Computed values

GFN1-xTB (tight binding) run on Ge7Si5 in P3m1, -3% biaxial strain in the (10-10) plane finished: volume = 22.5 Å3/atom
DFT-r2SCAN run on Nb2SrKO6 in #123 finished: volume = 13.0 Å3/atom